DFT results

zinc-blende aluminium antimonide, arsenic dopant on an antimony site (AsSb), electrically neutral by HSE06 (partly with r2SCAN force constants) + T-matrix and Boltzmann transport (remark: the same calculation in r2SCAN missed its lab check) → defect concentration giving Δκ_L/κ_L,0 = −10% at 300 K 9.3e+18 per cm³, defect concentration giving Δκ_L/κ_L,0 = −50% at 300 K 2e+20 per cm³
gas-phase reaction Fe(dmbd)(CO)3 → Fe(dmbd)(CO)2 + CO, dmbd: 2,3-dimethylbutadiene by ωB97M-V//PBE0-D3(BJ) (remark: this method missed its lab check; unsure, as CCSD(T) disagrees; a ground state's spin is unsure) → BDE at 298 K 159.0 kJ/mol, reaction Gibbs free energy at 298 K and 1 bar 104 kJ/mol, reaction Gibbs free energy at 500 K and 1 bar 66 kJ/mol, reaction Gibbs free energy at 700 K and 1 bar 29 kJ/mol
free-standing (010) slab of polar orthorhombic (Pca21) HfO2 with 6 cation layers, polar axis ∥ c, surface O-to-F exchange (2 F per O) at a coverage of 2 exchanged O per 26 Å² on each face by r2SCAN+rVV10 (remark: not checked against measurements) → average bond length in cation layer 1 from the surface (averaged over both surfaces) 2.094 Å, average bond length in cation layer 2 from the surface (averaged over both surfaces) 2.128 Å, average bond length in cation layer 3 from the surface (averaged over both surfaces) 2.125 Å
amorphous InGaZnO4 of low density (5.24 g/cm³), O atom (neighbours Ga at 1.80 Å (which has 4 O), Zn at 1.92 Å (4 O), Zn at 1.94 Å (2 O); 2.68 Å from the defect) at an O vacancy (charge 0; the missing O was bonded to 1 Ga and 2 Zn; nearest metals Zn at 1.4 Å, Zn at 1.6 Å, Ga at 1.6 Å, Zn at 3.5 Å and Ga at 3.6 Å) by r2SCAN with half a core hole (remark: such values missed their lab check; a learned potential made the glass) → change in oxygen K-edge X-ray absorption onset energy from that of the same atom without the defect -0.47 eV, change in oxygen K-edge X-ray absorption centroid energy from that of the same atom without the defect -0.04 eV